First-principles data

| Compound | Symmetry | Case | Method | Remark | Result |
|---|---|---|---|---|---|
| Ga4Al3As7 | C2 | neutral Al vacancy (site 2 of 2), 56-atom cell, from the pure elements | PBEsol | doubtful | formation energy 3.61 eV |
| Al5CuTi4 | P3m1 | substitutional cadmium on the aluminum site (site 4 of 5), site fraction 1/20 | PET-OMAD-S (machine-learned potential) | - | substitution energy 0.72 eV |
| Pd5AuAs | P4/mmm | neutral As vacancy, 28-atom cell, from the pure elements | PET-OMAD-S (machine-learned potential) | - | formation energy 3.32 eV |
| Si3Sn2 | I-4m2 | neutral antisite tin on the silicon sublattice (site 2 of 3), Si-rich environment, 30 atoms per supercell | PET-OMat-S (machine-learned potential) | - | formation energy -0.34 eV |